DFT results

WO3 (P6_322, No. 182) / PBEsol / Im(ñ) at 589 nm 0.872 / n(193 nm) 0.918; vs observed: WO3 (P21/c): refractive index = 2.3
ScV2 (P6/mmm, No. 191), +1% biaxial strain in the (0001) plane / optPBE-vdW / volume 16.7 A^3/atom
Ti2WAl2 (C2/m, No. 12), at 15 GPa / HSEsol / volume 14.3 A^3/atom
Bi2TeO6 (Aea2, No. 41), -1.5% biaxial strain in the (001) plane / r2SCAN / maximum distance from O to its first-shell neighbors 2.358 Å / ε⊥ (normal to the (001) plane) 0.818 %
Nb3Ru6AlNi2 (Immm, No. 71) / r2SCAN / ΔEf -0.26 eV/atom
CdZn5S5Se (P3m1, No. 156) / HSE06 / computed smallest direct gap 2.582 eV / hole conductivity effective mass (directional harmonic mean) 0.460 m₀
NaAgTa2N4 (P1, No. 1) / PET-OMAD-S (machine-learned potential) / Voigt–Reuss–Hill shear modulus 32.40 GPa / Young's modulus (Voigt–Reuss–Hill average) 87.41 GPa / highest Gamma-point phonon wavenumber of the calculated cell 943.5 cm^-1 / total-energy difference E − E(ordered I-4) 0.218 meV/atom / Poisson's ratio νH in the Hill approximation 0.349 / longitudinal wave speed cL in a polycrystal 4.259 km s⁻¹
Zr2TiMoN4 (P2/m, No. 10), +1.5% biaxial strain in the (100) plane / PBEsol / density of states within about 0.2 eV of the Fermi energy 0.345 states/eV per atom / E_strain 6.363 meV/atom / mean in-plane stress σ∥ (positive = tensile) 6.592 GPa
Sc5Sb (Cmmm) / PBEsol / ΔEf -0.35 eV/atom
Ti8Ni (I4/mmm, No. 139) / BLYP (remark: doubtful: it includes the strain energy of another functional's geometry) / ΔEf -0.02 eV/atom
Ti2TaCu6 (P6/mmm, No. 191), at 6 GPa / PBEsol / volume 12.6 A^3/atom
ε-Bi2O3 (Pccn, No. 56), -1.2% biaxial strain in the (001) plane / r2SCAN / maximum distance from O to its first-shell neighbors 2.673 Å / ε⊥ (normal to the (001) plane) 0.355 %
Mg2ZrCu (I4/mmm) / HSE12s / computed electronic band gap 0.00 eV
CaPdGa4 (Cmcm, No. 63) / PET-OMat-S (machine-learned potential) / lowest optical phonon frequency at Γ (imaginary shown as negative) 52.00 cm^-1
Al6GaP4As3 (R3m, No. 160), +0.8% biaxial strain in the (0001) plane / HSE06 / ε⊥ (normal to the (0001) plane) -0.399 %
TiMo2TaSi4 (Pmm2, No. 25), +1.2% biaxial strain in the (100) plane / PBEsol (remark: doubtful) / density of states within about 0.2 eV of the Fermi energy 0.459 states/eV per atom / E_strain 3.649 meV/atom
Ti3SnO (Pm-3m, No. 221) / SevenNet-0 (machine-learned potential) / volume 14.8 A^3/atom
Sr4AuAg3 (Pmm2, No. 25) / SevenNet-0 (machine-learned potential) / Voigt–Reuss–Hill shear modulus 11.73 GPa / Young's modulus (Voigt–Reuss–Hill average) 31.08 GPa / Poisson's ratio νH in the Hill approximation 0.325 / longitudinal wave speed cL in a polycrystal 2.825 km s⁻¹ / vt (polycrystal) 1.438 km s⁻¹ / θD from the mean sound velocity 151.3 K
AuNiSn (P-62m, No. 189), +0.8% biaxial strain in the (11-20) plane / r2SCAN / lattice constant a 7.415 Å / length of lattice vector c 3.228 Å / crystallographic density Dx 12.26 g/cm³ / avg. NN distance rNN 2.653 Å / shortest Sn–neighbor distance in the first coordination shell 2.595 Å / maximum distance from Sn to its first-shell neighbors 3.228 Å
LaScO3 (Imma, No. 74) / MACE-MPA-0 (machine-learned potential) / ΔEf -3.67 eV/atom
Ca2LuPt7P3 (I-4m2, No. 119) / vdW-DF-cx / computed electronic band gap 0.00 eV
HfFe6Ge6 (P6/mmm, No. 191), -2.4% biaxial strain in the (10-10) plane, other dimensions held / SCAN / magnetization M 0.94 μ_B/atom
Ti4NbCN4 (R3m) / GFN1-xTB (tight binding) / volume 8.7 A^3/atom
HfZrSnTe6 (R-3, No. 148) / r²SCAN+D3(BJ) / density of states within about 0.4 eV of the Fermi energy 0.382 states/eV per atom
Cs2SrF4 (I4/mmm, No. 139) / r²SCAN+D4 / ΔEf -3.47 eV/atom
Sc2InTe (P6_3/mmc, No. 194), on the lattice of Sc2InSe / LDA / density of states within about 0.2 eV of the Fermi energy 0.598 states/eV per atom
AuAgPd2In2 (P3m1) / PET-OMat-S (machine-learned potential) (remark: without LO-TO splitting) / highest Γ-point phonon frequency 151 cm^-1
CO2 (R-3c, No. 167), at 4 GPa / r²SCAN+D3(BJ) / computed electronic band gap 7.60 eV
NbAg (P4/nmm, No. 129) / r2SCAN / C13 96.56 GPa / C33 200.4 GPa / C44 67.49 GPa / Poisson's ratio νH in the Hill approximation 0.343
MgLa2ZrO6 (R-3, No. 148), +0.5% biaxial strain in the (0001) plane / M06-HF / absorption edge at α = 10 μm⁻¹ 13.41 eV / reflectance at 589 nm 6.649 % / n(589 nm) 1.695 / Im(ñ) at 589 nm 0.000 / n(193 nm) 1.764 / Im(ñ) at 193 nm 0.000
MoReSe4, 2D form, -0.5% uniaxial strain along a shortest lattice vector / r2SCAN / lattice constant a 3.245 Å / cell length b 5.803 Å / avg. NN distance rNN 2.511 Å / thickness excluding van der Waals radii 3.519 Å / shortest Se–neighbor distance in the first coordination shell 2.492 Å / maximum distance from Se to its first-shell neighbors 2.600 Å
C2N2S3 (Pnma, No. 62), at 4 GPa / GW (G0W0 from PBEsol) / computed electronic band gap 4.01 eV